{"formula": "orthorhombic GaAlN₂(100) surface", "sg": "Pca2₁", "case": "film thickness 13.6 Å", "xc": "WC", "ionization potential [eV]": 5.7}
{"formula": "CuCd2GaS4", "sg": "Cm", "case": "(010) surface, 5.8 Å film", "xc": "r²SCAN", "ionization potential [eV]": 5.1}
{"formula": "rhombohedral SrNiF₆(112̄0) surface", "sg": "R3̄m", "case": "film thickness 7.1 Å", "xc": "GGA-PBEsol", "ionization potential [eV]": 8.7}
{"formula": "cubic CsBH₄(001) surface", "sg": "F4̄3m", "case": "film thickness 10.8 Å", "xc": "GGA-PBEsol", "ionization potential [eV]": 6.4}
{"formula": "orthorhombic Cd₂SeTe(010) surface", "sg": "Pmc2₁", "case": "film thickness 7.7 Å", "xc": "GGA-PBEsol", "ionization potential [eV]": 5.3}
{"formula": "ZrPt2S2Se4", "sg": "Cm", "case": "sheet, 1 layer", "xc": "rVV10", "remark": "doubtful", "ionization potential [eV]": 5.8}
{"formula": "tetragonal AgCd₂GaS₄(100) surface", "sg": "I4̄2m", "case": "film thickness 8.6 Å", "xc": "HSE12", "ionization potential [eV]": 7.1}
{"formula": "rhombohedral K₄HgP₂(112̄0) surface", "sg": "R3̄m", "case": "film thickness 5.6 Å", "xc": "PBE0@PBE", "ionization potential [eV]": 2.9}